{"formula": "hydroxylated monoclinic HfO2(-111), with 2.3 terminal OH and 2.3 bridging OH per nm²", "case": "band of the Zn-C stretch of CH2 bonded to C and Zn (one mode per cell) at the reacting site after the step O-H* + ZnEt2 → O-ZnEt* + C2H6, 1.3 nm² cell", "xc": "PBEsol", "remark": "the product may have lower forms", "mean length of the stretching bonds [Å]": 1.932}
{"formula": "rearranged form of fluorinated rutile TiO2(110), with terminal F and bridging F, after replacing 0.9 O per nm² by 2 F each", "case": "reaction O(surface) + 2 HF(g) → 2 F(surface) + H2O(g), 1.15 nm² cell", "xc": "HSE06//r²SCAN+rVV10", "remark": "not checked against measurements; sensitive to the slab's thickness", "mean reaction energy (from zero up to this coverage) [eV]": -0.89}
{"formula": "the gas-phase dissociative ionization e⁻ + Nb(NtBu)(NEt2) → Nb(NtBu)⁺ + NEt2 + 2 e⁻", "xc": "ωB97M-V//ωB97X-D3(BJ)", "remark": "not checked against measurements; a ground state's spin is unsure", "thermochemical threshold energy at 0 K [eV]": 9.57}
{"formula": "dissociation of adsorbed CH2CH into adsorbed CH2C and adsorbed H on the Si-terminated (021) surface of C49-TiSi2 (indexed with a < c < b)", "xc": "RPBE//rev-vdW-DF2", "activation barrier from the adsorbed reactant [eV]": 0.85}
{"formula": "amorphous Si2N2O (1.7 NH2/nm², 3.4 OH/nm², 3.4 NH/nm²)", "case": "reaction O-H* + HfCp(NMe2)3 → O-Hf(NMe2)3* + CpH (HfCp(NMe2)3 = (cyclopentadienyl)tris(dimethylamido)hafnium), A = 1.18 nm² per cell", "xc": "r²SCAN+rVV10", "remark": "not checked against measurements; its edge-sharing tetrahedra may be unusually reactive; one patch of a glass that a learned potential made; the slab has a lower form", "reaction energy (from the separated reactants to the separated products) [eV]": -0.66}
{"formula": "surface reaction H2_ads → 2 H_ads at the Hf/N-terminated (100) surface of HfN", "xc": "harmonic transition-state theory on rev-vdW-DF2", "remark": "this method missed its lab check on barriers; the program warned about an electronic state", "log10 of the forward rate constant in s⁻¹ (200 °C)": 6.6, "log10 of the forward rate constant in s⁻¹ (300 °C)": 7.4, "log10 of the forward rate constant in s⁻¹ (400 °C)": 8.0, "log10 of the backward rate constant in s⁻¹ (300 °C, per site at unit coverages)": 3.0, "log10 of the reaction probability per collision from the gas (300 °C)": -5.1}
{"formula": "amorphous InGaZnO_x (In/Ga/Zn molar ratio 5/1/3)", "case": "O atom (bonded to 3 In and 1 Zn; 3.28 Å from the defect) at interstitial H (charge +1; as a hydroxyl; nearest metals In at 2.3 Å, In at 2.5 Å, In at 2.6 Å, Ga at 2.6 Å and In at 3.2 Å)", "xc": "HSE06 on r²SCAN geometries", "remark": "such values missed their lab check; a learned potential made the glass", "quadrupole coupling C_Q of ¹⁷O [MHz]": -1.70}
{"formula": "α-cristobalite SiO2(101) with 4.9 F per nm²", "case": "etch step (*O)2SiF2 + H2O(g) → (*O)SiF2(OH) + *OH (H2O breaking the Si-O back bond; once the site has reacted with 1 HF), 1.63 nm² cell", "xc": "transition-state theory on RPBE//r²SCAN+rVV10", "remark": "r2SCAN+rVV10 missed its lab check on barriers; a lower path may exist", "log10 of the rate of crossing the barrier in s⁻¹ (from the gas at 1 Torr, per free site, 25 °C)": -20.2, "log10 of the rate of crossing the barrier in s⁻¹ (from the gas at 1 Torr, per free site, 250 °C)": -10.7, "log10 of the rate of crossing the barrier in s⁻¹ (from the gas at 1 Torr, per free site, 600 °C)": -5.5}